{"formula": "4H-SiC", "sg": "P63mc", "case": "Mg on Si's site next to interstitial H, 4H polytype, charge 0, C1 but nearly Cs symmetry", "xc": "HSE06 at r2SCAN's lattice", "H–C bond length at the defect (96-site supercell, single k-point) [Å]": 1.086}